Computed values

| Compound | Space group | Case | Theory | Computed band gap [eV] | experiment |
|---|---|---|---|---|---|
| Al₆CoCu₂Ir | P3m1, #156 | shear strain of +6.75% between the [0001] and [11̄00] directions | mBEEF | 0.00 | - |
| Mn2Au5Si | Pbam | - | HSE | 0.00 | - |
| AuCuNi₆ | P2/m, #10 | - | LDA | 0.00 | - |
| tungsten bronze K₂LaNb₅O₁₅ | - | biaxially strained by -3.6% in the (001) plane, cell otherwise fixed | r²SCAN | 2.47 | - |
| A15 CoV₃ | - | under biaxial strain of -2% in the (110) plane | r2SCAN+rVV10 | 0.00 | - |
| HfRb₄Se₄ | I4̄2m, #121 | - | evGW@r2SCAN | 4.57 | - |
| CuGe₆Pt₃ | R3̄m, #166 | +3% [0001] uniaxial strain | r²SCAN | 0.00 | - |
| Mg₃Pb₃Se₂Te₄ | P3m1, #156 | lattice fixed to that of Mg₃Cd₃Se₂Te₄ | HSE | 0.95 | - |
| NbPbS₃ | Pm3̄m, #221 | - | rMS-RPBEl | 0.00 | NbPbS3 (tetragonal): band gap = 0 eV (a metal, no gap) |
| CaCl₄Sn | C2/m, #12 | biaxially strained by +3.6% in the (100) plane, cell otherwise fixed | HSE | 3.84 | - |
| B₂O₆SnV | R3̄, #148 | -0.8% [0001] uniaxial strain | r²SCAN | 0.46 | - |
| HgSeTe₂Zn₂ | P3m1, #156 | - | GGA-PBEsol | 0.00 | - |